DFT results

DFT-HSE06 run on DyIrSi3 (I4mm), +2% strain along the [100] axis, no transverse cell relaxation finished: density of states within about 0.2 eV of the Fermi level = 0.218 states/eV per atom, spin polarisation near the Fermi level = -1.53 %, largest spin moment on one atom = 5.027 μB; vs experimental value: unstrained DyIrSi3 (I4mm): ordered moment = 8.7 μB (for Dy, average moment, incommensurate modulated structure, 161Dy Mossbauer)
DFT-r2SCAN run on Mo2CoB2 (Immm), +1% biaxial strain in the (001) plane finished: density of states within about 0.2 eV of the Fermi level = 0.522 states/eV per atom, energy relative to the unstrained cell = 4.116 meV/atom, mean in-plane stress, positive in tension = 6.410 GPa